Computed values

Q: What does WC give for Co1 Ge1 Na2 O4 (No. 31) (FM)?
A: The total magnetic moment per atom is 0.38 μB per atom.

Q: What does r2SCAN give for orthorhombic CaMnO₃ (ferromagnetic (001) planes stacked antiferromagnetically)?
A: The total magnetic moment per atom is 0.00 μB per atom.

Q: What does PBEsol give for Ag4 Fe3 Pd3 Pt2 (No. 10) (remark: not the ground state)?
A: The total magnetic moment per atom is 0.96 μB per atom.

Q: What does PBE give for Fe1 Hf1 N1 O1 (No. 160)?
A: The total magnetic moment per atom is 0.75 μB per atom.

Q: What does r2SCAN give for Co2N3 (P-3m1)?
A: The total magnetic moment per atom is 0.62 μB per atom.

Task: estimate the PBE result for Ti2TaMoCo8 (P3m1).
Answer: total magnetic moment per atom 0.41 μB per atom

Q: What does PBEsol give for a nanosheet of Mo1 O5 V1 (uniaxial ΔL/L0 = -1% along the in-plane direction orthogonal to a shortest lattice vector) (remark: doubtful)?
A: The total magnetic moment per atom is 0.09 μB per atom.

Task: estimate the PBE result for cubic CuRh₂O₄.
Answer: total magnetic moment per atom 0.07 μB per atom